Calculated properties

At the r2SCAN level, orthorhombic KBaNbMoO$_{6}$ (space group Fddd) shows an energy relative to the most stable decomposition products of 0 meV per atom and a D(E$_{F}$) of 0.11 per eV per atom.

At the r2SCAN+rVV10 level, MgSO2 (space group P-1) shows a volume per atom of 13.2 Å³/atom.